Computed values

[r2SCAN meta-GGA] O_i in a-InGaZnO4, at a site where it rests at charge 0 as a peroxide ion, with O bonded to Ga at 2.00 Å, Zn at 2.28 Å, and O bonded to Ga at 1.93 Å, Zn at 2.14 Å, In at 2.43 Å (remark: a learned potential made the glass; not checked against measurements, and a related check on crystals missed; a single hole may be bound too weakly; one site in one model; includes a lasting rearrangement of the glass; a lower form of another sort isn't counted): effective correlation energy U = -1.00 eV